Simulation summary

We ran PBEsol on a (100)-oriented surface of TmFe4Si2 [P42/mnm, no. 136] (6.9 Å thick) and found that its calculated bandgap energy is 0.00 eV.

When a neutral vacancy on the Fr sublattice (VFr) in FrInO2 [I-42d, no. 122] (32-atom supercell) is calculated with r²SCAN+D3(BJ), the net spin magnetic moment per cell is 1 Bohr magnetons and the maximum local spin moment is 0.070 Bohr magnetons.

We ran PET-OMat-S (machine-learned potential) on Pt4NiAl2Co3 [Amm2, no. 38] and found that its atomic volume is 13.4 Å3/atom.

When Ca4MgAg [P4/mmm, no. 123] is calculated with mBEEF, the near-Fermi-level density of states (DOS, window half-width ≈ 0.4 eV) is 0.838 states/eV per atom.

We ran TM on TiNi6Zn [P4/mmm, no. 123] and found that its near-Fermi-level density of states (DOS, window half-width ≈ 0.4 eV) is 0.759 states/eV per atom, its electron spin polarization in an energy window around E_F is -34.30 % and its maximum local spin moment is 0.253 Bohr magnetons.

When SrNbIr [P4/nmm, no. 129] is calculated with r²SCAN+D3(BJ), the atomic volume is 24.9 Å3/atom.

When neutral N on the C site (NC) (next to 6 Ti) in HfTi2C2N [P3m1, no. 156] (54-atom supercell) is calculated with vdW-DF2, the near-Fermi-level density of states (DOS, window half-width ≈ 0.4 eV) is 0.251 states/eV per atom.

When NaSe (sodium diselenide) [P63/mmc, no. 194] is calculated with r2SCAN, the a-axis lattice constant is 4.657 Å and the lattice parameter c is 10.76 Å. Measurements on it find a = 4.685, c = 10.53 Å (Li2O2 type, X-ray diffraction).

We ran MACE-MPA-0 (machine-learned potential) on a (010)-oriented surface of CsRbO2Cl [Cm, no. 8] (7.3 Å thick) (remark: doubtful: the cells may differ in a second way, such as a distortion that only some of them made, so their differences needn't come from the stated change) and found that its surface energy is 0.25 J/m².

We ran PET-OMat-S (machine-learned potential) on Ba2UMnS4O2 [I4/mmm, no. 139] and found that its atomic volume is 22.9 Å3/atom.

We ran r2SCAN on a (10-10)-oriented surface of Sc3NiAu2 [P-3m1, no. 164] (8.0 Å thick) and found that its near-Fermi-level density of states (DOS, window half-width ≈ 0.2 eV) is 0.652 states/eV per atom.

When a neutral Cu vacancy in AuAgCu2 [P4/mmm] (32-atom cell) is calculated with vdW-DF-cx, the near-Fermi-level density of states (DOS, window half-width ≈ 0.4 eV) is 0.272 states/eV per atom.